First-principles data

According to PBEsol, Li₂SbNbO₆ in R-3, no. 148 has a hole effective mass (harmonic mean over directions) of 2.073 m_e.
At the r²SCAN level, HfBaS₃ in I4/mcm, no. 140 (remark: doubtful) shows a hole effective mass (harmonic mean over directions) of 1.275 m_e.
According to PBEsol, ZnPbGeSe₄ in I-4, no. 82 (on the lattice of PbZnSiSe4) has a hole effective mass (harmonic mean over directions) of 0.853 m_e.
According to LDA, Al₄TeSe₂S in R3m, no. 160 has a hole effective mass (harmonic mean over directions) of 0.301 m_e, a G_VRH of 18.92 GPa, an isotropic Young's modulus in the Voigt–Reuss–Hill (VRH) scheme of 47.70 GPa, a C11 of 93.98 GPa and a C12 of 25.37 GPa.
According to r²SCAN, PdF2-type MgF₂ (remark: doubtful) has a hole effective mass (harmonic mean over directions) of 3.095 m_e.
At the PBEsol level, Zn₂SbAsO₇ in C2/m, no. 12 (remark: doubtful) shows a hole effective mass (harmonic mean over directions) of 1.780 m_e.
According to PBEsol, a sheet of MoWS₃Se (-0.8% uniaxial strain in its plane, at right angles to a shortest lattice vector) has a hole effective mass (harmonic mean over directions) of 0.517 m_e, an E_strained − E_unstrained of 0.855 meV atom⁻¹ and an in-plane uniaxial stress (+ tensile, − compressive) of -1.097 N/m.
At the vdW-DF-C09 level, La2ScInO6 in P21/c (-2.4% biaxial strain in the (001) plane) shows a hole effective mass (harmonic mean over directions) of 1.162 m_e.